Calculated properties

| Crystal | Symmetry | Case | Method | Remark | Result |
|---|---|---|---|---|---|
| isolated slab with 4 metal-atom layers built from bulk ferroelectric Pca21 ZrO2 in the (011) orientation | - | polar axis c, with 3 H2O taken up on each face and 1 × (H⁺ taken off on the positive face and H⁺ added on the negative face) per 38 Å² cell | HSE06 on r²SCAN+rVV10 geometries | not checked against measurements; some molecules are loosely bound and turn easily; sensitive to the arrangement of H | E_vac at the face with positive polarisation charge referenced to E_vac at the face with negative polarisation charge -0.72 eV |
| a-InGaZnO4 | - | O atom (neighbours Zn at 1.88 Å (which has 4 O), Zn at 2.02 Å (4 O), Zn at 2.03 Å (4 O), In at 2.31 Å (4 O); 2.54 Å from the defect) at an O vacancy holding one H (charge -1; as H on metal; the missing O was bonded to 2 In, 1 Ga and 1 Zn; nearest metals In at 1.8 Å, Zn at 1.9 Å, Ga at 2.3 Å, In at 2.6 Å and Zn at 3.0 Å) | r²SCAN ΔSCF | not checked against measurements; a learned potential made the glass; it may ionize in a larger cell; metals trap two of the electrons, and in HSE06 such forms are almost never as stable as charge +1; without the cell's charged background, about 0.2 eV higher per unit of positive charge | XPS chemical shift ΔE_b of the O 1s level relative to its mean in the defect-free film -0.80 eV |
| corundum-type Ga2O3 | - | point defect N_O, charge +5, N relaxed off the site, like an interstitial beside a vacancy, no free-carrier scattering, 1e20 defects/cm³, averaged over directions | PBEsol (partly with r²SCAN force constants) + T-matrix and Boltzmann transport | the same calculation in r2SCAN missed its lab check on dopants that give free carriers; the defect's scattering is probably a little low | lattice thermal conductivity at 300 K with a boundary scattering length of 20 nm 4.18 W/mK; lattice thermal conductivity at 300 K with a boundary scattering length of 100 nm 5.64 W/mK; lattice thermal conductivity at 300 K with a boundary scattering length of 1000 nm 7.88 W/mK |
| bare Ru(0001) | - | loss peak (mostly the C-H stretch of CH3 bonded to N; the 2nd highest in wavenumber of 3 such) in the infrared difference spectrum (after less before, reacting groups only, field normal to the surface, 20 cm-1 line width) of the step NMe2* → MeN=CH2* + H* (earlier: NMe2 is adsorbed alone), 1.0 nm² cell | r²SCAN+rVV10 | not checked against measurements; the product may have lower forms | magnitude of the negative IR difference peak per cell, as the intensity of one line of equal height 7.6 km/mol |
| gas-phase dissociation MgCp(OSiMe3)⁻ → MgCp⁻ + OSiMe3 | - | - | ωB97M-V//ωB97X-D3(BJ) | not checked against measurements | dissociation energy (T = 0 K) 4.09 eV |
| a-HfO2/a-InGaZnO4 stack | - | Hf atom (bonded to 6 O at 2.03 to 2.19 Å; 3.4 Å from the defect's centre; 0.1 Å into the amorphous InGaZnO4 from the interface) at an O vacancy with added H (charge +3; 2.7 Å into the amorphous HfO2 from the interface) in a stack | r²SCAN ΔSCF on HSE06 geometries | atoms' shifts narrowly missed their lab check; one small model of the interface; includes a wider rearrangement of the stack; atoms move off their sites; the passivant doesn't stay bonded at the defect; the frozen core made Hf's shifts 21% too large in test molecules; the band offset between the layers probably has the wrong sign | core-level shift (CLS) of Hf 4f from its mean binding energy inside the pristine (defect-free) amorphous HfO2 0.39 eV |
| interstitial Rh in amorphous CaMgSi2O6 | - | charge +1, mean over cells | r2SCAN | a learned potential made the glass | Bader atomic charge of Rh at the TS of the hop 0.48 e; M_tot (migration transition state) 1 Bohr magnetons; distance from Rh to its nearest atom at the transition state of migration 2.06 Å; host strain energy at the saddle point of the hop 2.17 eV |
| α-AlF3(01-12) at its fivefold site | - | reaction Al* + 3 F* + 2 iPrOH(g) → Al vacancy + AlF(OiPr)2(g) + 2 HF(g) at a top Al atom (originally bonded to 5 F), 1.92 nm² cell | RPBE//r²SCAN+rVV10 | r2SCAN+rVV10 missed its lab check on which materials etch | total reaction energy per atom removed 4.37 eV |
| trigonal Ni2Al3 | P-3m1 | point defect C_i, most stable site, C taken from CH4 with release of H2 | r²SCAN+rVV10 on rescaled r²SCAN geometries | not checked against measurements | energy of solution ΔE_sol (ZPE not included) 4.14 eV; solution energy including r2SCAN zero-point energy 3.58 eV |
| gas-phase dissociative electron attachment e⁻ + SiCl3(hfac) → SiCl2(hfac) + Cl⁻ | - | hfac: hexafluoroacetylacetonato | r²SCAN-D4//ωB97X-D3(BJ) | not checked against measurements | thermodynamic threshold (T = 0 K) -1.27 eV |
| Ni(iPr-amd)2 adsorbed on Al/Ni-terminated NiAl(110) precovered with 12.2 Al per nm² | - | 1.64 nm² cell, iPr-amd: N,N'-diisopropylacetamidinate | r²SCAN+rVV10//rev-vdW-DF2 | the same calculation in rev-vdW-DF2 missed its lab check on clean surfaces; the surface itself rearranges; it binds differently on the clean surface | ΔΔE_ads vs. clean surface (positive = weaker binding) -1.21 eV |
| O-adsorbed Ir(111) (θ = 7.9 O/nm², initially adsorbate-free surface) | - | 0.76 nm² cell | r²SCAN+rVV10 | this method missed its lab check on level shifts | work function (WF) 6.12 eV; change in surface work function compared with the surface before modification 0.47 eV |
| wurtzite AlN | - | point defect Al_i, net spin 1 μB at charge +2 and 0 μB at charge +1 | HSE06 | one charge is never the lowest (negative U); such energies were too low in their lab check | vertical emission energy for radiative capture of an electron by the defect in charge state +2 0.84 eV; Franck-Condon photoionization energy for electron release from charge +1 3.41 eV; E_em^vert (h⁺ capture, initial q = +1) 2.19 eV; vertical optical ionization energy, hole to the valence band, initial charge state +2 4.75 eV |
| monoclinic ordered Sc0.125Al0.875N | Cm | point defect Re_Al, an ordered alloy, on the 2a site with 4 N neighbours at a mean 1.91 Å | G₀W₀@r²SCAN + r²SCAN relaxation energies | spin-orbit coupling matters here, and is left out; less sure for a partly filled d or f shell; a charge may not be stable; an unsure finite-size correction; the carriers may be the host's own; the host's gap may be too narrow; not converged with the cell's size; not checked against measurements | transition level (3+/4+) above E_v 0.33 eV |
| the aqueous cleavage of the Ge-O bond of Ge(OH)3-OSiH3 (a cluster model of SiGe's oxide) by OH⁻ | - | 1 further explicit water, etchant at 1 mol/L, associative path | LC-ωPBE-D3(BJ)/SMD//B3LYP-D4 | this method missed its lab check; the change with temperature is unreliable; with so few waters the barrier may be far off | log10 k (Eyring, per bond, k in s⁻¹, 80 °C, 1 M etchant) 7.9 |
| amorphous In-Ga-Zn oxide (In:Ga:Zn = 3:2:1) | - | Zn atom (bonded to 4 O at 1.91 to 2.02 Å), defect-free, quenched sample 4 | r2SCAN | such values missed their lab check; a learned potential made the glass | C_Q(⁶⁷Zn) -15.3 MHz; electric field gradient asymmetry parameter 0.74 |